1. AuAl2 (Fm-3m), P trapped at a vacancy of Al: PBEsol on rescaled r²SCAN geometries (remark: not checked against measurements; the lowest interstitial has a host atom off its site, which may take a high barrier to reach; in the undisturbed crystal it would dissolve less, bind to vacancies more strongly and perhaps move faster) common logarithm of the vacancy content per matrix atom that puts half of the P in P–vacancy complexes at 100 °C -30.7, common logarithm of the vacancy content per matrix atom that puts half of the P in P–vacancy complexes at 400 °C -16.8, common logarithm of the vacancy content per matrix atom that puts half of the P in P–vacancy complexes at 800 °C -10.4